Calculated properties

Q: What does Boltzmann equation in the hybrid HSE06 give for Ca2Hf7O16 in R-3?
A: The relative weight of the Wigner coherence term in κ_lat at 300 K (BTE with the HSE06 hybrid functional) is 14.39 %, the max/min LTC anisotropy at 300 K (DFT-HSE06 + BTE) is 1.05, the κL along the lowest-κL direction (HSE06, 300 K) is 4.27 W/m-K, the mean relative phonon linewidth at 300 K (BTE, HSE06) is 2.82 % and the orientationally averaged κph at T = 300 K from the BTE with HSE06 force constants is 4.42 W/m-K.